Computed values

Compound & System & Functional & Remark & Initial-state Ga 1s core-level shift (CLS) from the mean Ga binding energy in the defect-free film [eV] & Initial-state Ga 1s core-level binding energy shift relative to the same atom in the defect-free structure [eV] \\
\hline
InGaZnO₄ with an amorphous structure & Ga atom (bonded to 5 O; 3.53 Å from the defect) at an O vacancy holding one H (charge +1; as H on metal; the missing O was bonded to 2 In, 1 Ga and 1 Zn; nearest metals Ga at 2.0 Å, In at 2.3 Å, Zn at 2.3 Å, In at 2.4 Å and Zn at 3.3 Å) & r2SCAN & not checked against measurements; a learned potential made the glass; without the cell's charged background, about 0.2 eV higher per unit of positive charge; with the core hole its sign may differ & -0.19 & 0.14 \\